DFT results

TaAu in P4/nmm; rev-vdW-DF2 (remark: without LO-TO splitting); highest Γ-point phonon frequency 180 cm-1
orthorhombic Sc₂TiN₂ (scandium titanium nitride) in Immm, orthorhombic; PET-OMat-S (machine-learned potential) (remark: without LO-TO splitting); highest Γ-point phonon frequency 541 cm-1